Calculated properties

At the r2SCAN meta-GGA level, Sr2ZnH6 in P-3m1 shows an effective mass of holes in the a–b plane of 0.44 m_e and a hole eff. mass (c direction) of 0.45 m_e. According to r2SCAN+rVV10, Ce₂PdCuSb₄ in P-4m2, tetragonal has a Vzz(Pd) of 0.40 ×10²¹ V/m², an asymmetry parameter of the electric field gradient at Pd of 0.03, an abs(CQ) for Pd of 6.40 MHz, a Pd NQR frequency ν_NQR (highest line) of 1.92 MHz, a Vzz(Cu) of 0.82 ×10²¹ V/m² and an asymmetry parameter of the electric field gradient at Cu of 0.02.